a-MgAl$_2$O$_4$, reaction Mg-O + H2O → Mg-OH + H-O of one molecule with one Mg-O bond, at one 2.05 Å bond picked as typical, with the attacked Mg bonded to 5 O, and the leaving O to 3 Al and 1 Mg at angles of 96°, 111° and 114° to the bond, in the product by r2SCAN+rVV10 (remark: a learned potential made the glass; other bonds change too; the attacked bond doesn't fully break) -> net Bader charge of the magnesium atom under attack 1.69 e, q$_{Bader}$(leaving O) -1.53 e, q$_{Bader}$(O of the molecule) -1.48 e, Bader charge on the transferred H atom 0.63 e
amorphous MgSiO3, reaction Mg-O + HF → Mg-F + H-O of one molecule with one Mg-O bond, at one 3.05 Å bond picked as typical, with the attacked Mg bonded to 5 O, and the leaving O to 2 Si at angles of 77° and 149° to the bond, at the transition state by r2SCAN+rVV10 (remark: a learned potential made the glass; other bonds change too; the attacked bond doesn't fully break) -> net Bader charge of the magnesium atom under attack 1.71 e, q$_{Bader}$(leaving O) -1.54 e, q$_{Bader}$(F of the molecule) -0.87 e, Bader charge on the transferred H atom 0.70 e